Calculated properties

DD-r²SCAN gives iron in an interstitial position (Fe_i) in α-quartz SiO2 (P3221) (overall spin moment 3 μB when the defect charge is -1, 2 μB when it is -2, metastable arrangement when it is -2) (remark: one vibration describes it poorly; from an extrapolated curve; such values missed their lab check) a mean number of phonons emitted (Huang–Rhys factor) on relaxing in charge state -2 from the charge -1 geometry of 79.